Calculated properties

We ran r2SCAN+D3(BJ) on triclinic As4O2SeS3 (No. 1) (remark: doubtful: the cell and its end members may not have kept one structure) and found that its formation energy referenced to the P1 phases of As2OS2 and As2OSe2 is 5.157 meV per atom.
When triclinic As2OSeS (No. 1) is calculated with LDA (remark: doubtful: it includes the strain energy of another functional's geometry), the formation energy referenced to the P1 phases of As2OS2 and As2OSe2 is 10.24 meV per atom.